DFT results

BiAlO3 (Cm) | r2SCAN+rVV10 | crystal density 8.07 g/cm3 | atomization energy per atom 5.29 eV per atom; vs measured: BiAlO3 (perovskite, R3c): density 8.201 g/cm³ (from unit-cell volume)
ZnFe2Te4 (#82), start: r²SCAN | DFT (r2SCAN) | band gap of the r2SCAN starting point for G0W0 0.38 eV
Ti2O3 (#206) | DFT-r2SCAN | net magnetization 0.40 Bohr magnetons per atom
SrSiF6 (#166) | PBE0 | calculated bandgap 10.71 eV
CsHgSI (P21/m) | DFT-HSE06 | calculated minimum direct band gap 1.99 eV | calculated band gap with SOC 1.92 eV
Ti3NiN (#63) | DFT-r2SCAN | ΔH_f -1.06 eV per atom
CaCr2O4 (#51) | r2SCAN+U | modulus of elasticity in shear 67 GPa | Young's modulus 172 GPa
Sm5Ni3C (Cmcm) | DFT-r2SCAN (remark: 4f moments left out; the magnetic order is undecided) | net magnetization 0.01 Bohr magnetons per atom
Sr3TiO5 (#123), no spin | DFT-r2SCAN | volume per atom 14.6 Å^3/atom
GaGeF7 (#74) | r2SCAN+rVV10 | volume per atom 12.5 Å^3/atom
BiTaCl8 (#15) | rev-vdW-DF2 | volume per atom 31.2 Å^3/atom
LaNb2O6 (#62) | DFT-r2SCAN | compression modulus 167 GPa